1. YAl$_3$O$_6$ (R3, No. 146): HSE06@PBE calculated band-gap energy 7.1 eV
2. BiSb$_3$SeTe$_5$ (Cm, No. 8), biaxially strained by +1.6% in the (010) plane: PBE+D3(BJ) (remark: doubtful: the gap is so narrow that the bands may be crossed or inverted) calculated band-gap energy 0.1 eV